Within DFT (r2SCAN), kotulskite (PdTe) [P6₃/mmc] is found to have a ρ of 8.94 g/cm³, an energy relative to the most stable decomposition products of 23 meV per atom, an E_coh per atom of 3.54 eV per atom and a D(E_F) of 0.53 per eV per atom. As measured, it has a density of 9.18 g/cm³ (kotulskite, nickeline type) and a cohesive energy of 626 kJ/mol (heats of formation). KNiF5 [Pna21] was studied in DFT (r2SCAN), where its ρ equals 3.32 g/cm³, its energy relative to the most stable decomposition products equals 11 meV per atom and its E_coh per atom equals 3.57 eV per atom. hexagonal LuHf₃Be₄Ge₃Si [P-6m2] was studied in DFT (r2SCAN), where its ρ equals 9.19 g/cm³, its energy relative to the most stable decomposition products equals 6 meV per atom, its E_coh per atom equals 5.20 eV per atom and its D(E_F) equals 0.22 per eV per atom. Within r2SCAN+rVV10, monoclinic Ba₂Sr₃P₃H [Cm] is found to have a ρ of 4.04 g/cm³ and an E_coh per atom of 3.78 eV per atom.